Computed values

Within PBEsol, CrFe6Mo2Si3 [Immm] is found to have a formation energy of -0.27 eV/atom.
BaIrO6Si [P312] was studied in MACE-MPA-0 (machine-learned potential), where its formation energy equals -2.03 eV/atom.
Li2Se2Sr [P-3m1] was studied in WC, where its formation energy equals -1.67 eV/atom.
Within r2SCAN, In2Si2TeS5 [Cm] (remark: doubtful: it includes the strain energy of another functional's geometry) is found to have a formation energy of -0.64 eV/atom.
HfK2SnTe4 [P2/m] was studied in LDA (remark: doubtful: it includes the strain energy of another functional's geometry), where its formation energy equals -0.79 eV/atom.
InSbSe3 [Cmc2_1] was studied in MACE-MPA-0+D3(BJ) (machine-learned potential), where its formation energy equals -0.41 eV/atom.
Within MACE-MPA-0 (machine-learned potential), Al2O9Sr3Ti [P-3m1] is found to have a formation energy of -2.95 eV/atom.
Within SevenNet-0 (machine-learned potential), AgAu5In2 [I4/mmm] is found to have a formation energy of -0.13 eV/atom.